Simulation summary

| Compound | Symmetry | Case | Method | Mean outward shift of the defect site's first shell of neighbours [Å] | Largest shift of a host atom [Å] |
|---|---|---|---|---|---|
| Bi$_2$MgZr$_6$ | P31m | neutral Mg$_\text{Zr}$ center (12-fold site), cell size N$_{atoms}$ = 27 | r²SCAN | 0.011 | 0.209 |